Computed values

Formula  Symmetry  Functional  Result
cubic TiTaNbIr  F-43m, no. 216  r2SCAN meta-GGA  states at Fermi level with spin-orbit coupling 0.68 per eV per atom; cohesive energy with spin-orbit coupling 6.76 eV/atom
hexagonal Co₂ZrSn  P6₃/mmc, no. 194  r2SCAN meta-GGA  states at Fermi level with spin-orbit coupling 0.48 per eV per atom
orthorhombic HfTa₁₄Nb  Cmmm, no. 65  r2SCAN meta-GGA  states at Fermi level with spin-orbit coupling 1.33 per eV per atom; cohesive energy with spin-orbit coupling 7.32 eV/atom
tetragonal PtAg₃Zn₄  P4/mmm, no. 123  r2SCAN meta-GGA  states at Fermi level with spin-orbit coupling 0.24 per eV per atom
cubic ScPdPtZn  F-43m, no. 216  r2SCAN meta-GGA  states at Fermi level with spin-orbit coupling 0.49 per eV per atom
cubic Ni₂₁SnB₂₀  Pm-3m, no. 221  r2SCAN meta-GGA  states at Fermi level with spin-orbit coupling 0.50 per eV per atom
tetragonal Rh₂Pt₉Au  P4/mmm, no. 123  r2SCAN meta-GGA  states at Fermi level with spin-orbit coupling 1.26 per eV per atom
Cu2Au2Ge  C2/m  r2SCAN meta-GGA  states at Fermi level with spin-orbit coupling 0.26 per eV per atom
tetragonal VIr₃Ga₂  P4/mmm, no. 123  r2SCAN meta-GGA  states at Fermi level with spin-orbit coupling 0.38 per eV per atom
CsOsTaO6  Imma  r2SCAN meta-GGA  states at Fermi level with spin-orbit coupling 0.50 per eV per atom
tetragonal La₂MgRh₄Sb₃  P-4m2, no. 115  r2SCAN meta-GGA  states at Fermi level with spin-orbit coupling 0.54 per eV per atom
hexagonal Sc₆PdSb₂  P-62m, no. 189  r2SCAN meta-GGA  states at Fermi level with spin-orbit coupling 0.72 per eV per atom